Calculated properties

| compound | case | method | remark | solution energy of Nb taking up monoclinic NbON and giving off monoclinic ZrO2 [eV per Nb] | ΔE_vac(doped) − ΔE_vac(undoped) with ΔE_vac taken as dopant-side face minus far face [eV] |
|---|---|---|---|---|---|
| slab model of the tetragonal ZrO2 (101) surface (P42/nmc, free-standing, 6 cation layers) | indexed on a 3.6 × 3.6 × 5.2 Å cell, clean, co-doped with 1 Nb for Zr and 1 N for O per 45 Å² cell in the second cation layer | r²SCAN on r²SCAN+rVV10 geometries | not checked against measurements | 0.421 | -0.01 |